First-principles data

| formula | case | functional | remark | isotropic Si-29 hyperfine coupling constant of the atom with the largest spin density, charge state +2 [MHz] |
|---|---|---|---|---|
| Si vacancy–H complex near the HfSiO4/Si(001) interface | 3.1 Å into the Si from interface 1, the upper (001) face of Si against HfSiO4 | HSE06 | one site in one model; the defect moves or rebonds away from this site; its rebonding leaves an atom further out short of a bond; its depth differs with its charge; this method missed its lab check | -240.2 |